Simulation summary

low-density non-crystalline InGaZnO4 (mass density 5.24 g/cm³), O atom (bonded to 1 In, 1 Ga and 1 Zn; 3.97 Å from the defect) at interstitial H (charge -1; as a hydroxyl; nearest metals Ga at 2.3 Å, Zn at 2.6 Å, Ga at 2.7 Å, Ga at 3.0 Å and In at 3.6 Å); LAK on r2SCAN geometries (remark: such values missed their lab check; a learned potential made the glass; metals trap two of the electrons, and in HSE06 such forms are almost never as stable as charge +1); ¹⁷O NMR quadrupolar coupling parameter C_Q: 4.76 MHz
amorphous In-Ga-Zn-O (In:Ga:Zn = 2:2:1), O atom (bonded to 1 In, 2 Ga and 1 Zn; 3.74 Å from the defect) at interstitial H (charge -1; as a hydroxyl; nearest metals Zn at 2.3 Å, Zn at 2.4 Å, Ga at 2.7 Å, Zn at 2.7 Å and Ga at 2.7 Å); LAK on r2SCAN geometries (remark: such values missed their lab check; a learned potential made the glass; the structure isn't a minimum in HSE06; metals trap two of the electrons, and in HSE06 such forms are almost never as stable as charge +1); ¹⁷O NMR quadrupolar coupling parameter C_Q: -3.14 MHz